First-principles data

LaFe2PN in Cmcm, (100) surface, 7.5 Å film by DFT (PBEsol) => workfunction 3.68 eV
VW2Ta5C8 in Cm, neutral v(C) (next to 3 Ta and 3 W), 48-atom cell by r²SCAN+SOC => average DOS within approximately ±0.4 eV of the Fermi level 0.340 states/eV per atom
AlAgO2, thin (100)-oriented layer, about 11 Å thick, with Cu for the outermost Ag by DFT (PBEsol) => calculated Eg 0.39 eV
YRuO4 in P21/c, (001) surface, 3.6 Å film by DFT (r2SCAN) => average DOS within approximately ±0.2 eV of the Fermi level 0.723 states/eV per atom
(100) Pt3W surface in Pmmn, 9.1 Å film by optB86b-vdW => average DOS within approximately ±0.2 eV of the Fermi level 0.790 states/eV per atom
TiK2S3 in C2/c, neutral V(S) (3-fold site), 24-atom cell by LAK => calculated widest gap in the density of states around EF 2.016 eV, calculated E_LUMO − E_HOMO 0.362 eV
Cu4Au2Pt in I4/mmm by HISS => average DOS within approximately ±0.4 eV of the Fermi level 0.216 states/eV per atom
FeNaK2O3 in Cmme, Br(O) (next to 1 Fe), 1 in 12 by DFT (PBEsol) => substitution energy E_sub 1.41 eV